{"compound": "reaction Sc(acac)3* → Sc(acac)2* + acac* on Al/Sc-terminated Al3Sc(111) precovered with 4.9 CH3 per nm²", "system": "2.03 nm² cell, acac: acetylacetonate", "method": "RPBE//rev-vdW-DF2", "remark": "DFT didn't follow the whole path", "transition-state energy referenced to the vapor-phase reactant [eV]": 3.68}
{"compound": "a-GaZnO (Ga:Zn = 5:1)", "system": "O atom (bonded to 3 Ga; 2.67 Å from the defect) at an O vacancy holding one H (charge -1; as H on metal; the missing O was bonded to 2 Ga and 1 Zn; nearest metals Ga at 1.4 Å, Ga at 1.8 Å, Zn at 2.8 Å, Ga at 3.2 Å and Ga at 3.3 Å)", "method": "HSE06 on r²SCAN geometries", "remark": "such values missed their lab check; a learned potential made the glass; metals trap two of the electrons", "¹⁷O NMR quadrupolar coupling parameter C_Q [MHz]": 5.98}
{"compound": "gas-phase oxygen transfer Rh(EtCp) + N2O → RhO(EtCp) + N2", "method": "r²SCAN-D4//ωB97X-D3(BJ)", "remark": "the same calculation in ωB97M-V missed its lab check on activation energies; a far lower saddle may exist", "ΔH‡ (298 K, triplet path, vs. separated reactants) [kJ mol⁻¹]": -80.4}
{"compound": "fluorinated monoclinic HfO2(001) with 7.6 × 10¹⁴ bridging F atoms/cm²", "system": "surface F atom (bonded to 2 Hf, and to Hf of the adsorbate; level with the adsorbate-free surface's top heavy atom) beside intact adsorbed HfCp(NMe2)3, coverage 0.95 × 10¹⁴ cm⁻²", "method": "HSE06 ΔSCF on r²SCAN+rVV10 geometries", "remark": "its lab check passed, but had no case like this; one of several forms of this termination; the surface is metastable, as it has a lower form", "F 1s binding energy (referenced to the vacuum level of the adsorbate-free surface, calibrated to one measured line) [eV]": 691.36}
{"compound": "clean Si(001)-2×1 with a top layer of P", "system": "neutral Sb atom on Si's site, computational cell spanning 2.36 nm^2", "method": "rev-vdW-DF2//r²SCAN+rVV10", "remark": "r2SCAN+rVV10 missed its lab check; a carrier lies partly on the slab's underside; a state is metallic, and so sensitive to the k-mesh; includes a rearrangement of the surface", "ΔE_seg, 9th-to-3rd-layer under-row site, negative = favorable [eV]": 0.18}
{"compound": "orthorhombic Hf0.5Zr0.5O2 between TiN(111) electrodes", "system": "Hf atom (bonded to 5 O at 2.05 to 2.42 Å and 1 Ti at 3.03 Å; 3.8 Å from the defect's centre; 2.7 Å into the orthorhombic Hf0.5Zr0.5O2 from the electrode's outer plane that the polarization points away from) at F on O's site (1.4 Å outside the electrode's outer plane that the polarization points away from) in a stack", "method": "DFT (r2SCAN)", "remark": "one small model of the interface; atoms move off their sites; the stack's own moments are left out", "hafnium net charge from Bader partitioning of the ground-state density [e]": 1.83, "core-hole-induced increase in on-site electron occupation for bands within about 1 eV of E_F": 0.68}
{"compound": "amorphous InGaZnO4", "system": "In atom (bonded to 6 O; to 5 O without the defect; 2.85 Å from the defect) at interstitial H (charge -1; as a hydroxyl; nearest metals Ga at 2.6 Å, Ga at 2.7 Å, In at 2.9 Å, Ga at 3.0 Å and Ga at 3.4 Å)", "method": "DFT (r2SCAN)", "remark": "not checked against measurements; a learned potential made the glass; metals trap two of the electrons, and in HSE06 such forms are almost never as stable as charge +1; includes a lasting rearrangement of the glass; without the cell's charged background, about 0.2 eV higher per unit of positive charge; with the core hole its sign may differ", "initial-state In 1s core-level binding energy shift relative to the In average in the defect-free film [eV]": 0.37, "In 1s BE shift (initial state only, same atom, defective minus pristine) [eV]": 0.12}
{"compound": "attack by H2F3⁻(aq) on the SiON model cluster Si(NH2)2(OH)-OSiH3 with rupture of the Si–O bond", "system": "with 3 extra explicit water molecules and 1 M etchant, via an associative route", "method": "LC-ωPBE-D3(BJ)/SMD//B3LYP-D4", "remark": "this method missed its lab check; probably overstates the barrier, as another protonated group would leave first", "Gibbs energy of activation at 25 °C taken as the largest increase from the reactants or any preceding minimum [kJ mol⁻¹]": 95.9, "lg(k/s⁻¹) per bond from Eyring theory at 25 °C and c(etchant) = 1 mol/L": -4.0}
{"compound": "gaseous Si(vinyl)Cl", "system": "name: chloro(vinyl)silicon", "method": "binary-encounter-Bethe (BEB) theory on G0W0 levels//ωB97X-D3(BJ)", "remark": "not checked against measurements", "electron-impact TICS at 70 eV [Å²]": 12.2, "electron-impact TICS at 100 eV [Å²]": 11.6, "electron-impact TICS at 200 eV [Å²]": 8.77, "electron-impact TICS at 500 eV [Å²]": 4.96, "electron-impact TICS at 1000 eV [Å²]": 2.96}
{"compound": "α-cristobalite SiO2(101) with 4.9 single silanols per nm²", "system": "band of the O-H stretch of weakly hydrogen-bonded OH bonded to Mg and Si (one mode per cell) at the reacting site after the step Mg-O-H* + Hf(NMe2)4 → Mg-O-Hf(NMe2)3* + HNMe2 (earlier: MgCp2 binds at O-H and loses Cp as CpH, then H2O replaces the grafted group's Cp with OH, releasing CpH), 1.6 nm² cell", "method": "rev-vdW-DF2", "remark": "such values missed their lab check in r2SCAN+rVV10; the product may have lower forms", "wave number (harmonic) [cm⁻¹]": 3471}
{"compound": "polar Pca2₁ phase of HfO2 with 6.25 cat.% Al and 6.25 cat.% Nb", "system": "lattice-matched to the polar phase's (001) plane under +2% biaxial strain, own minimum-energy orientation, cation disorder from a single Hf28Al2Nb2O64 SQS", "method": "DFT (r2SCAN)", "remark": "not checked against measurements", "energy with respect to the monoclinic-phase film [meV per formula unit]": 71.0}
{"compound": "fluorinated β-Ga2O3(010), with 11.6 F per nm²", "system": "ligand transfer F* + CH3COCl → Cl* + CH3COF, which hands Cl to a top Ga atom (originally bonded to 3 F and 2 O), 1.37 nm² cell", "method": "ωB97M-V//r²SCAN+rVV10", "remark": "not checked against measurements; the ligand ends on another atom; the surface is metastable, as it has a lower form", "energy of reaction between the separated reactants and the separated products [eV]": -0.60}